{"formula": "YZrSi2", "sg": "Pmc21", "xc": "r2SCAN", "interband part of Im ε(ω) at a photon energy of 3 eV": 15, "interband part of Im ε(ω) at a photon energy of 5 eV": 10}